Simulation summary

Al1 O4 V1(100) surface (C222_1, orthorhombic), top layer Al, then 2 O, from the bulk band edges | r2SCAN meta-GGA | VBM depth below vacuum: 8.41 eV